DFT results

formula & system & method & remark & result \\
\hline
otherwise clean Si(001)-2×1 & band of the Si-Cl stretch of Cl bonded to Si (mixed with the motion of the slab's own bonds; one mode per cell) at the reacting site before the step Cl* + H* → HCl(g) (at neighbouring atoms of two dimers in one row (Si-Cl and Ge-H)), 2.4 nm² cell & r2SCAN+rVV10 & - & harm. freq. 525 cm⁻¹; vibrational wavenumber in the harmonic approximation with hydrogen exchanged for deuterium 525 cm⁻¹ \\
α-cristobalite SiO$_{2}$(101) slab bearing 4.9 single silanols (≡Si-OH) per square nanometer of surface & band of the symmetric N-C stretch of CH3 bonded to N (mixed with the rock of CH3 bonded to N; one mode per cell) at the reacting site after the step O-Hf(C5H5)(NMe2)2* → O-HfH(C5H5)(NMe2)* + MeN=CH2 (earlier: HfCp(NMe2)3 binds at O-H and loses NMe2 as HNMe2), computational cell 1.6 nm² in area & PBEsol & such values missed their lab check in r2SCAN+rVV10; the product may have lower forms & harm. freq. 952 cm⁻¹ \\